First-principles data

At the transition-state theory on optB88-vdW//r2SCAN+rVV10 (no better than guessing on published processes) level, the initial uptake of Hf(NO3)4 after the inhibitor aniline (100 Pa; a full layer wherever it stays) on pair of bare W(110) and, as its reference, amorphous SiO2 with 4.1 OH/nm² (precursor at 10 Pa) (remark: r2SCAN+rVV10 missed its lab check on sticking probabilities; first steps on ideal surfaces, not a film's selectivity; one patch of a glass that a learned potential made; the limits are for a further step that takes 1 s or no time; the slab has a lower form; this approach missed its lab check on selectivity; uptake on W(110) is rough) shows a lower bound on the orders of magnitude by which uptake is faster on W(110) than on SiO2 at 150 °C of 0.0 and an upper limit of log10 of the uptake rate on W(110) over that on SiO2 at 150 °C of 1.5.